Calculated properties

| Crystal | Space group | System | Functional | Remark | Result |
|---|---|---|---|---|---|
| adsorbate-free Ru(0001) | - | band of the symmetric C-H stretch of CH3 bonded to C (one mode per cell) at the reacting site before the step Et* → CH2=CH2* + H* (earlier: Et is adsorbed alone), A_cell = 1.0 nm² | r2SCAN+rVV10 | - | ⟨d⟩ of the stretching bonds 1.095 Å; Cartesian force constant of the bonded pair projected onto the bond axis 29.3 eV/Å² |
| Cu at the coincidence interface of Mo(110) with two sheets of graphene | - | one solute atom per 1.12 nm², matched at 16:22 surface cells, rotated by 6.2°, graphene strained by -0.1% and -2.6% | r2SCAN+rVV10 | the same calculation in r2SCAN missed its lab check; an idealized interface, with no sites tried inside the graphene | Rice-Wang change in work of separation per solute atom, solute on the Mo fracture surface (negative if embrittling) 0.03 eV; change in work of separation per unit area (solute on the Mo fracture surface) 0.00 J m⁻² |
| α-cristobalite SiO2(101) with a single-silanol density of 4.9 nm⁻² | - | band of the O-C stretch of CH2 bonded to C and O (the highest in wavenumber of 3 such; one mode per cell) at the reacting site after the step O-H* + Hf(OEt)4 → O-Hf(OEt)3* + EtOH, A_cell = 1.6 nm² | r2SCAN+rVV10 | such values missed their lab check in r2SCAN+rVV10; the product may have lower forms | harmonic frequency 1185 cm^-1 |
| amorphous oxide of Ga and Zn in the atomic ratio 2:1 | - | O atom (bonded to 2 Ga and 2 Zn; 3.75 Å from the defect) at interstitial H (charge -1; as a hydroxyl; nearest metals Ga at 2.5 Å, Ga at 2.7 Å, Ga at 3.1 Å, Ga at 3.3 Å and Ga at 3.3 Å) | DFT-r2SCAN | not checked against measurements; a learned potential made the glass; metals trap two of the electrons; includes a lasting rearrangement of the glass; without the cell's charged background, about 0.2 eV higher per unit of positive charge; with the core hole its sign may differ | O 1s binding energy shift without final-state effects, relative to the O average in the defect-free film -0.38 eV; ΔEB(O 1s, initial state) with respect to the same site in the defect-free cell 0.05 eV |
| wurtzite aluminum nitride | P63mc, hexagonal | substitutional Ir on the Al site, charge -1, spin 3/2, about C3v symmetry, nucleus: Al with 4 N at 1.84 to 1.91 Å, 3.01 Å from the atom with the most spin, mean of 3 alike | DFT-HSE06 | the isotropic part lacks core polarization | smallest-magnitude principal value of the ²⁷Al hyperfine tensor 2.94 MHz; ²⁷Al principal hyperfine constant Aii (middle in magnitude) 3.53 MHz; largest-magnitude principal value of the ²⁷Al hyperfine tensor 4.91 MHz |
| H_i in a-Ga-Zn-O (Ga:Zn = 1:1) | - | - | HSE06 (relaxed in HSE06) | a learned potential made the glass; not checked against measurements; in r2SCAN it would probably ionise first at some sites; a larger cell would probably lower r2SCAN's barrier at some sites | standard deviation among sites of the lowest single-hop barrier for hydrogen hopping from a metal to a hydroxyl, charge state -1 0.34 eV |
| the gas-phase dissociative electron attachment e⁻ + Mo(NtBu)Cl → MoCl + NtBu⁻ | - | - | CCSD(T)//ωB97X-D3(BJ) | not checked against measurements; some of this molecule's thresholds have a large triples correction | thermodynamic threshold (T = 0 K) 4.66 eV |
| surface-hydroxylated m-HfO2(-111) (2.3 OH_t and 2.3 OH_br per nm²) | - | O atom (in C6H15O3Ti; bonded to C and Ti) of the adsorbed product of the step O-Ti(OiPr)3* + H2O → O-Ti(OH)(OiPr)2* + iPrOH (earlier: Ti(OiPr)4 binds at O-H and loses OiPr as iPrOH), surface coverage 0.76 nm⁻² | r2SCAN ΔSCF on r2SCAN+rVV10 geometries | its lab check passed, but had no case like this; the product may have lower forms | binding energy Eb of the oxygen 1s level with respect to the vacuum level of the surface without adsorbates (calibrated to one measured line) 536.31 eV; O 1s chemical shift referenced to the substrate's own O 1s line 1.10 eV; O 1s CLS in the initial-state approximation, relative to the substrate peak 0.60 eV; relaxation contribution to the O 1s chemical shift with respect to the substrate peak 0.50 eV |
| diffusion of the interstitial O along the metastable form of the Σ5 (310)[001] symmetric tilt grain boundary in θ-CuAl2 | - | - | DFT-PBEsol | not checked against measurements; metastable, as the host can rebuild around the defect | barrier height for diffusive migration along [001] 0.75 eV; barrier height for diffusive migration along [1-30] 1.93 eV; lowest-direction migration energy relative to bulk -0.43 eV; migration barrier in the easiest direction minus the bulk's, plus the segregation energy -0.69 eV |
| reaction MoH2(EtCp)2* → MoH2(cyclo[C(CH2CH2)CHCHCHCH])(EtCp)* + H* on Mo(110) precovered with 9.1 O per nm² | - | lateral cell area: 1.75 nm² | harmonic transition-state theory on RPBE//rev-vdW-DF2 | may be too fast, as any rise to the separated fragments isn't counted | log10 γ (reaction probability per gas-phase collision with the surface, no blocking by the layer, 300 °C) -13.4 |
| C | Fd-3m | S on C's site next to a vacancy of C, charge -1, spin 1/2, about D3d symmetry, nucleus: C with 4 C at 1.52 to 1.55 Å, 2.67 Å from the atom with the most spin, mean of 12 alike | DFT-HSE06 | - | isotropic ¹³C hyperfine coupling constant -4.20 MHz; anisotropic ¹³C HFC A_aniso (A∥ = A_iso + 2A_aniso) 0.34 MHz; local spin population from Voronoi analysis -0.001 electrons; integrated s spin density inside the atomic PAW sphere -0.001 electrons; Np↑ − Np↓ in the atom's PAW sphere -0.002 electrons |
| aqueous-phase deprotonation step [Ge(C2O4)2(H2O)2] → [Ge(C2O4)2(OH)(H2O)]⁻ + H⁺ | - | ligand, in any protonation state: oxalate | PBE0-D3(BJ)/SMD//B3LYP-D4 with 12 explicit outer waters | the same calculation in ωB97M-V/SMD missed its lab check; the method's mean absolute error on like measurements is 2.2 log units | pK_a at 25 °C 1.9 |
| interstitial O near the interface of SiO2 with the ±c faces of 4H-SiC | - | 0.6 Å into the amorphous SiO2 from interface 2, the C face, (000-1), of 4H-SiC against SiO2, bonded to 1 C + 2 Si at charge +2, bonded to 2 Si at charge -2, Fermi level at the VBM of 4H-SiC, against O2 molecules | DFT-r2SCAN | one site in one model; its depth differs with its charge; not checked against measurements | ΔEf, charge state +2 -1.15 eV |
| amorphous In-Ga-Zn-O (In:Ga:Zn = 4:1:1) | - | In atom (neighbours O at 2.05, 2.07, 2.16, 2.19 and 2.29 Å; nearest metal In at 3.16 Å; 1.97 Å from the defect) at an O vacancy (charge +2; the missing O was bonded to 4 In; nearest metals In at 2.0 Å, In at 2.3 Å, In at 2.5 Å, In at 2.6 Å and In at 3.1 Å) | LAK ΔSCF on r2SCAN geometries | not checked against measurements; a learned potential made the glass; includes a lasting rearrangement of the glass; without the cell's charged background, about 0.2 eV higher per unit of positive charge | In 3d core-level shift (CLS) from the mean In binding energy in the pristine film 0.33 eV |
| amorphous In-Ga-Zn-O (In:Ga:Zn = 3:1:1) | - | O atom (bonded to 4 In; 3.28 Å from the defect) at interstitial H (charge -1; as a hydroxyl; nearest metals Zn at 2.4 Å, Zn at 2.7 Å, In at 2.7 Å, In at 2.9 Å and In at 2.9 Å) | DFT-r2SCAN | not checked against measurements; a learned potential made the glass; metals trap two of the electrons, and in HSE06 such forms are almost never as stable as charge +1; includes a lasting rearrangement of the glass; without the cell's charged background, about 0.2 eV higher per unit of positive charge; with the core hole its sign may differ | O 1s binding energy shift without final-state effects, relative to the O average in the defect-free film 0.53 eV; ΔEB(O 1s, initial state) with respect to the same site in the defect-free cell 0.37 eV |
| Ir(111)-(2×2) with 0.25 ML of O in fcc sites | - | Ir atom (bonded to 9 C) of intact adsorbed (1,5-cyclooctadiene)(ethylcyclopentadienyl)iridium, surface coverage 0.98 nm⁻² | PBEsol ΔSCF on r2SCAN+rVV10 geometries | not checked against measurements; less sure for a transition metal in a compound | core-level Ir 4f7/2 binding-energy shift (relative to Ir bonded to 9 C in gaseous Ir(EtCp)(cod), after adding the adsorbate-free surface's work function) 0.75 eV |
| gaseous W(CO)5(SMe2) | - | name: pentacarbonyl(dimethyl sulfide)tungsten | ωB97X-D3(BJ) | - | ZPE correction 3.273 eV |
| (2×1) Si0.5Ge0.5(100) with one fluorine atom chemisorbed on each atom of the surface dimers | - | etch step (*Ge)(*Si)(*SiF)GeF + HF(g) → (*Ge)(*Si)GeF2 + *SiHF (HF breaking the Ge-Si dimer bond), at the reacting Ge, whose initial neighbours F, Si, Si and Ge sit at 1.75, 2.40, 2.47 and 2.44 Å, with cleavage of the 2.47 Å bond, lateral cell area 1.22 nm² | transition-state theory on rev-vdW-DF2//r2SCAN+rVV10 | r2SCAN+rVV10 missed its lab check on barriers; one random arrangement of the alloy | log10 of the reaction rate per free site in s⁻¹ from the gas phase at 1 Torr and 25 °C -14.2; log10 of the reaction rate per free site in s⁻¹ from the gas phase at 1 Torr and 250 °C -6.7; log10 of the reaction rate per free site in s⁻¹ from the gas phase at 1 Torr and 600 °C -2.7; log10(k/s⁻¹) for barrier crossing from the adsorbed state at 25 °C -12.2; log10(k/s⁻¹) for barrier crossing from the adsorbed state at 250 °C -1.4; log10(k/s⁻¹) for barrier crossing from the adsorbed state at 600 °C 4.3 |
| the aqueous reaction H3PO4 + Al(OH)2(NHAlF2(H2O))(H2O) → P(O)(OH)2(OAlF2(H2O)) + Al(OH)2(NH2)(H2O) | - | undissociated molecules at 1 mol/L in pure water, no explicit solvent | ωB97M-V/C-PCM//B3LYP-D4 | checked against only a few measurements | free-energy change ΔG from reactants to products at 25 °C -61.5 kJ/mol |
| reaction Co(tmeda)Cl2* → Co(tmeda)Cl* + Cl* on Co/Si-terminated CoSi(100) precovered with 14.1 Si per nm² | - | 1.56 nm² cell, tmeda: tetramethylethylenediamine | harmonic transition-state theory on r2SCAN+rVV10//rev-vdW-DF2 | the same calculation in rev-vdW-DF2 missed its lab check on clean surfaces' barriers; the surface itself rearranges; an adsorbed state may be short-lived; the energy of spin polarization is rev-vdW-DF2's; the slab's lower magnetic state isn't used; may be too fast, as any rise to the separated fragments isn't counted | log10 kf(200 °C) in s⁻¹ 12.4; log10 kf(300 °C) in s⁻¹ 12.5; log10 kf(400 °C) in s⁻¹ 12.6 |
| SiH4(ads) → SiH3(ads) + H(ads) on Me-amd-precovered (1.9 nm⁻²) Ni/Si-terminated NiSi(111) | - | 1.54 nm² cell, Me-amd: N,N'-dimethylacetamidinate | harmonic transition-state theory on r2SCAN+rVV10//rev-vdW-DF2 | the same calculation in rev-vdW-DF2 missed its lab check on clean surfaces' barriers; the search may have missed a lower arrangement of the layer | log10 γ (reaction probability per gas-phase collision with the surface, no blocking by the layer, 300 °C) -2.5 |
| silicon carbodiimide nitride | Aea2, orthorhombic | substitutional Cu on the Si site | DD-RSH-CAM | the carriers may be the host's own; a charge may not be stable; a further charge may be stable; this method missed its lab check | highest thermodynamically stable charge state 3 e; minimum stable charge state -3 e |
| Al3 Ni2 | P-3m1, trigonal | Ag diffusion via vacancies, Al-site substitutional–vacancy pair, vacancy also on the Al site | PBEsol on r2SCAN geometries | not checked against measurements; an upper bound; activation energies built on it missed their lab check | migration energy in the (001) plane 0.91 eV; upper limit on the migration energy for diffusion in all three dimensions 1.66 eV; peak energy of the highest impurity–vacancy exchange step, measured from the most strongly bound impurity–vacancy pair 0.91 eV |
| rutile TiO2, clean (110) surface | - | ordered monolayer of the sulfonic acid C4H10O3S (R-SO3H → RSO3* + H*, R = butyl, H* on a surface anion), areal density 5.23 nm⁻², 2-molecule supercell | rev-vdW-DF2 | this kind of calculation missed its lab check; sensitive to the slab's thickness; not every molecule is bonded to the surface; protons moved, so the layer isn't quite the equation's product | ML thickness (top atom of uncoated substrate to top atom of film, leaving out H) 7.3 Å |